First-principles data

PBEsol on HSE06 geometries predicts that a silver-on-silicon substitution in 4H-SiC (4H polytype, charge +1, spin 1, on the hexagonal site of Si, about C1 symmetry, nucleus: Si with 4 C at 1.85 to 1.88 Å, 1.85 Å from the atom with the most spin) (remark: the isotropic part lacks core polarization) has a ²⁹Si Fermi contact term of 6.55 MHz and an anisotropic part b of the silicon-29 hyperfine interaction (where A∥ = a + 2b) of 0.06 MHz. PBEsol on HSE06 geometries predicts that a germanium-on-silicon substitution adjacent to a boron-on-silicon substitution in beta-Si3N4 (charge 0, spin 1/2, about Cs symmetry, nucleus: Si with 4 N at 1.73 to 1.76 Å, 3.22 Å from the atom with the most spin, mean of 2 alike) (remark: the isotropic part lacks core polarization) has a ²⁹Si Fermi contact term of 4.75 MHz and an anisotropic part b of the silicon-29 hyperfine interaction (where A∥ = a + 2b) of -0.43 MHz. PBEsol on HSE06 geometries gives B on Si's site next to C on N's site in Si2N2O (Cmc21) (charge -1, spin 1/2, about C1 symmetry, nucleus: Si with 1 O at 1.63 Å, 2 N at 1.72 to 1.75 Å and 1 C at 1.81 Å, 1.81 Å from the atom with the most spin) (remark: the isotropic part lacks core polarization) a ²⁹Si Fermi contact term of 35.9 MHz and an anisotropic part b of the silicon-29 hyperfine interaction (where A∥ = a + 2b) of -1.79 MHz. DD-PBE0 on HSE06 geometries predicts that Au on Si's site next to interstitial Fe in diamond cubic Si (Fd-3m) (charge 0, spin 3/2, about Cs symmetry, nucleus: Si with 4 Si at 2.35 to 2.41 Å and 1 Fe at 2.64 Å, 2.64 Å from the atom with the most spin) (remark: the isotropic part lacks core polarization) has a ²⁹Si Fermi contact term of -3.79 MHz and an anisotropic part b of the silicon-29 hyperfine interaction (where A∥ = a + 2b) of -1.23 MHz. DD-PBE0 on HSE06 geometries gives a zirconium-on-silicon substitution adjacent to a fluorine-on-oxygen substitution in alpha-quartz SiO2 (charge 0, spin 1/2, about C1 symmetry, nucleus: Si with 3 O at 1.61 to 1.62 Å and 1 F at 1.69 Å, 3.01 Å from the atom with the most spin) (remark: this charge is never the stable one; the isotropic part lacks core polarization) a ²⁹Si Fermi contact term of -97.8 MHz and an anisotropic part b of the silicon-29 hyperfine interaction (where A∥ = a + 2b) of -11.5 MHz.